cubic Y2O3, Si-on-O substitution (SiO) | r²SCAN (remark: this charge state isn't settled) | distance between Si and its nearest neighbor O in the +6 charge state 1.63 Å | distance of the Si atom from the lattice site, charge +6 2.36 Å | distance between Si and its nearest neighbor O in the +5 charge state 1.63 Å | distance of the Si atom from the lattice site, charge +5 2.41 Å | distance between Si and its nearest neighbor O in the +4 charge state 1.68 Å | distance of the Si atom from the lattice site, charge +4 2.35 Å
HfO2 (Pca21), Si on O's site, on the 4a site with 3 Hf + 1 O neighbours at a mean 2.21 Å | r²SCAN | distance between Si and its nearest neighbor O in the +6 charge state 1.78 Å | distance of the Si atom from the lattice site, charge +6 1.75 Å | distance between Si and its nearest neighbor O in the +2 charge state 1.74 Å | distance of the Si atom from the lattice site, charge +2 1.09 Å | distance between Si and its nearest neighbor O in the +1 charge state 1.85 Å | distance of the Si atom from the lattice site, charge +1 0.99 Å
tetragonal zirconium oxide ZrO2 (P42/nmc, #137), Si interstitial defect (Si_i) | r²SCAN | distance between Si and its nearest neighbor O in the +4 charge state 1.64 Å
YAG (Y3Al5O12) (Ia-3d, #230), Si interstitial defect (Si_i) | DD-RSH-CAM | distance between Si and its nearest neighbor O in the +4 charge state 1.59 Å | distance between Si and its nearest neighbor O in the +2 charge state 1.64 Å | distance between Si and its nearest neighbor O in the 0 charge state 1.69 Å
bixbyite In2O3, Si-on-In substitution (SiIn), lattice site of multiplicity 8 and Wyckoff letter a, bonded to 6 O, bond lengths averaging 2.18 Å | HSE | distance between Si and its nearest neighbor O in the +1 charge state 1.86 Å | distance of the Si atom from the lattice site, charge +1 0.00 Å
wurtzite BeO, Si-on-O substitution (SiO) | HSE (remark: this charge state isn't settled) | distance between Si and its nearest neighbor O in the +6 charge state 1.60 Å | distance of the Si atom from the lattice site, charge +6 2.57 Å | distance between Si and its nearest neighbor O in the +4 charge state 1.70 Å | distance of the Si atom from the lattice site, charge +4 1.24 Å | distance between Si and its nearest neighbor Be in the +1 charge state 2.08 Å | distance of the Si atom from the lattice site, charge +1 0.11 Å
rutile (TiO2), Si-on-Ti substitution (SiTi) | HSE | distance between Si and its nearest neighbor O in the +2 charge state 1.69 Å | distance of the Si atom from the lattice site, charge +2 0.26 Å | distance between Si and its nearest neighbor O in the 0 charge state 1.80 Å | distance of the Si atom from the lattice site, charge 0 0.00 Å
macedonite (PbTiO3), Si-on-Pb substitution (SiPb) | DD-RSH-CAM | distance between Si and its nearest neighbor O in the +2 charge state 1.67 Å | distance of the Si atom from the lattice site, charge +2 1.52 Å | distance between Si and its nearest neighbor O in the +1 charge state 1.76 Å | distance of the Si atom from the lattice site, charge +1 1.01 Å | distance between Si and its nearest neighbor O in the 0 charge state 1.92 Å | distance of the Si atom from the lattice site, charge 0 0.68 Å
monoclinic hafnium zirconium oxide HfZrO4 (P21, #4), Si-on-Zr substitution (SiZr), chemically ordered alloy | HSE (remark: this charge state isn't settled) | distance between Si and its nearest neighbor O in the -2 charge state 1.75 Å | distance of the Si atom from the lattice site, charge -2 0.50 Å
rutile SnO2 (P42/mnm, #136), Si-on-Sn substitution (SiSn) | DD-RSH-CAM | distance between Si and its nearest neighbor O in the +2 charge state 1.69 Å | distance of the Si atom from the lattice site, charge +2 0.31 Å | distance between Si and its nearest neighbor O in the +1 charge state 1.75 Å | distance of the Si atom from the lattice site, charge +1 0.20 Å | distance between Si and its nearest neighbor O in the 0 charge state 1.85 Å | distance of the Si atom from the lattice site, charge 0 0.00 Å
ferroelectric LiTaO3 (R3c, #161), Si-on-Li substitution (SiLi) | HSE (remark: this charge state isn't settled) | distance between Si and its nearest neighbor O in the +3 charge state 1.79 Å | distance of the Si atom from the lattice site, charge +3 0.29 Å | distance between Si and its nearest neighbor O in the +2 charge state 1.78 Å | distance of the Si atom from the lattice site, charge +2 0.30 Å
fluorite CeO2, Si-on-Ce substitution (SiCe) | r²SCAN | distance between Si and its nearest neighbor O in the +4 charge state 1.65 Å | distance of the Si atom from the lattice site, charge +4 0.48 Å | distance between Si and its nearest neighbor O in the +3 charge state 1.66 Å | distance of the Si atom from the lattice site, charge +3 0.79 Å | distance between Si and its nearest neighbor O in the 0 charge state 1.64 Å | distance of the Si atom from the lattice site, charge 0 0.92 Å